{"compound": "monoclinic LiAuK2S2", "space_group": "C2/m, No. 12", "method": "DFT-HSE06", "computed VBM–CBM gap [eV]": 2.96}
{"compound": "monoclinic GeIBr2", "space_group": "C2/m, No. 12", "system": "at p = 2 GPa", "method": "r²SCAN+D3(BJ)", "lowest q = 0 optical phonon frequency ν_opt (minus sign if imaginary) [cm⁻¹]": 27.96}
{"compound": "ZrCoZn", "space_group": "Cmcm", "method": "DFT-PBEsol", "lowest q = 0 optical phonon frequency ν_opt (minus sign if imaginary) [cm⁻¹]": 132.3}
{"compound": "monoclinic RaS2", "space_group": "C2/c, No. 15", "system": "+0.8% equibiaxial strain in (001)", "method": "DFT-r2SCAN", "computed minimum direct band gap [eV]": 2.101}
{"compound": "AuSn2", "space_group": "Pnnm", "method": "DFT-HSE06", "remark": "without LO-TO splitting", "highest-frequency Γ mode without LO–TO splitting [cm⁻¹]": 169}
{"compound": "GeSbSe3", "space_group": "R-3", "system": "+0.5% uniaxial strain along [1-100]", "method": "DFT (LDA)", "E_strain [meV/atom]": 0.094, "longitudinal stress in uniaxial tension (+) or compression (−) [GPa]": 0.279}
{"compound": "PtNiCuAl3", "space_group": "P3m1", "system": "-1.2% uniaxial strain along [1-100]", "method": "DFT-r2SCAN", "electrical resistivity at 300 K [μΩ cm]": 9.5}
{"compound": "Mo2Si", "space_group": "I4/mcm", "system": "+3.6% shear strain between [100] and [001]", "method": "DFT-HSE06", "remark": "without LO-TO splitting", "highest-frequency Γ mode without LO–TO splitting [cm⁻¹]": 478}
{"compound": "tetragonal Ni3Sr2P4", "space_group": "P-4m2, No. 115", "method": "DFT-r2SCAN", "volume [Å^3/atom]": 16.6}
{"compound": "hexagonal Rh6MgSi4", "space_group": "P-6m2, No. 187", "method": "BLYP", "enthalpy of formation [eV atom⁻¹]": -0.67}
{"compound": "orthorhombic SbPO4", "space_group": "Cmcm, No. 63", "method": "DFT-HSE06", "computed minimum direct band gap [eV]": 5.156}
{"compound": "Al3GaP2As2", "space_group": "Amm2", "system": "-1.6% uniaxial strain along [100]", "method": "DFT-PBEsol", "remark": "doubtful", "static dielectric constant": 11.7}